HSE06 gives interstitial C in β-Si3N4 (P63/m) (in its lowest form at each charge) (remark: the supercell may bias an open shell's anisotropy; not checked against measurements) a slope of the formation energy with tensile biaxial strain in the (001) plane (charge 0) of -125 meV/%, a slope of the formation energy with tensile strain under uniaxial stress along [100] (charge 0, minimum over orientations) of -88 meV/% and a slope of the formation energy with tensile strain under uniaxial stress along [100] (charge 0, maximum over orientations) of 18 meV/%.
r2SCAN+rVV10 gives one H2O molecule in fluorinated silica glass (SiOF) at 7 at.% F (simulated as Si<sub>36</sub>F<sub>8</sub>O<sub>68</sub>) (remark: not checked against measurements; the glass is a bond-switching model; in some cells one of the path's saddles is unconfirmed, so the barrier may be too low) a barrier to permeation (highest point of the easiest path through the glass, relative to the free gas, median over 5 cells) of -0.09 eV, a barrier to permeation with zero-point energy (highest point of the easiest path through the glass, relative to the free gas, median over 5 cells) of 0.00 eV, a barrier to diffusion (highest point of the easiest path through the glass, relative to the lowest site, median over 5 cells) of 0.42 eV and a barrier to diffusion with zero-point energy (highest point of the easiest path through the glass, relative to the lowest site, median over 5 cells) of 0.43 eV.
transition-state theory on r2SCAN+rVV10 gives the reaction SiMe3Cl → SiMe3* + Cl* (SiMe3Cl = chlorotrimethylsilane) on clean Ru(0001) surface (10 Pa gas pressure, 1.01 nm² cell) (remark: this method missed its lab check on sticking probabilities; with estimated vibrations) a log10 of the prefactor of the reaction from the adsorbed state in s⁻¹ (250 °C) of 12.0 and a log10 of the rate constant of the reaction from the adsorbed state in s⁻¹ (250 °C) of 6.6.
transition-state theory on r2SCAN+rVV10 gives CF3COOH adsorbed on clean W(110) surface (10 Pa gas pressure, 1.13 nm² cell) a log10 of the equilibrium fractional coverage by the intact molecule, ignoring reactions (250 °C) of 0.0.
ωB97M-V/SMD//B3LYP-D4 predicts that the second intermediate in the aqueous cleavage of the Ge-N bond of Ge(OH)3-NH2 (a cluster model of the oxidised surface of a nitride of Ge) by acid hydrolysis with H3O⁺ (3 further explicit waters, etchant at 1 mol/L, associative path; at this point: adduct) has a Ge-N Wiberg bond order (bond to the leaving group) of 0.46, an intrinsic atomic orbital charge on the central Ge of 1.71 e and an intrinsic atomic orbital charge on the leaving N of -0.74 e.
TASK on r2SCAN geometries predicts that P63mc 4H-SiC with 2.08% B occupancy of the C sublattice (1.0×10²¹ cm⁻³) (neutral dopant in a periodic supercell, quasi-cubic site with 4 Si neighbors, undoped r2SCAN lattice parameters, 3m site symmetry, without SOC) (remark: not checked against measurements; another form is close in energy, and other methods may prefer it; the mass is rough, as the band is strongly mixed) has a band velocity relative to the undoped band's (corrected for the array's band folding, at the Fermi surface) of 0.76.
DD-RSH-CAM gives interstitial O in InAl7N8 (Cm) (an ordered alloy) (remark: a lower state may be missing; this method missed its lab check on levels) a zero phonon line (electron capture at charge +1) of 3.28 eV, a relaxation energy (electron capture at charge +1) of 1.00 eV, a mean phonon energy (electron capture at charge +1) of 102 meV, a classical barrier to nonradiative capture (electron capture at charge +1) of 1.29 eV, an emission peak if radiative (electron capture at charge +1) of 2.28 eV and an emission width at 300 K (electron capture at charge +1) of 0.77 eV.
RPBE on r2SCAN+rVV10 geometries gives tetragonal (P4mm) PbTiO<sub>3</sub>(001) sandwiched between short-circuited Pt(001) electrodes (17 cation planes thick, ending in PbO, fcc Pt strained to fit the film, abrupt single-domain model, with Ca in place of all the outermost cations at its top interface, polarized toward the top interface) (remark: not checked against measurements; carriers spilled into the film in r2SCAN+rVV10, so barriers and fields reflect a pinned band edge, not the interface) a shift of the top interface's electron barrier from the stoichiometric interface's of -1.09 eV.
LAK ΔSCF on r2SCAN geometries gives an O atom (neighbours Ga at 1.96 Å (which has 4 O), In at 2.19 Å (5 O), In at 2.21 Å (5 O), In at 2.25 Å (5 O); 2.71 Å from the defect) at an O vacancy (charge +2; the missing O was bonded to 2 In, 1 Ga and 1 Zn; nearest metals Ga at 2.1 Å, In at 2.2 Å, In at 2.7 Å, Zn at 2.9 Å and Ga at 3.1 Å) in low-density a-InGaZnO<sub>4</sub> model with ρ = 4.75 g·cm⁻³ (remark: not checked against measurements; a learned potential made the glass; includes a lasting rearrangement of the glass; without the cell's charged background, about 0.2 eV higher per unit of positive charge) a core-level O 1s binding-energy shift (relative to its element's mean in the defect-free film) of 1.17 eV.
HSE06 predicts that a Si dangling bond (backed by three N) with added Cl near the interface of SiO2 on Si3N4 (in the amorphous Si<sub>3</sub>N<sub>4</sub>, 6.8 Å away from interface 1) (remark: one site in one model; the glass itself may hold the carrier; a lower structure may be missing; the passivant doesn't stay bonded at the defect; the defect moves or rebonds away from this site; this method missed its lab check) has a transition level above valence band of amorphous Si3N4 (+2/0) of 0.59 eV.
r2SCAN gives one impact of a neutral 6.8 eV Xe atom on clean Pt(111) surface (target at 0 K, bombarded at 30° to the normal, line of incidence 1.00 and 1.90 Å from two Pt atoms in the top surface plane, when the incident particle experiences the largest force) (remark: not checked against measurements; one trajectory, not a mean) a potential energy (relative to the slab at rest and the projectile far away) of 3.84 eV.
rev-vdW-DF2 predicts that Si<sub>2</sub>* dissociation into 2 Si* on the Al/Ir-terminated IrAl(110) surface (remark: the saddle is mainly another motion than the bond's breaking) has a Si-Si distance in the transition state (breaking bond) of 2.68 Å, a magnitude of the transition state's imaginary frequency (rigid slab) of 65 cm-1, a net Bader charge on the adsorbate in the transition state of 0.70 e and a zero-point correction to the forward barrier of -0.01 eV.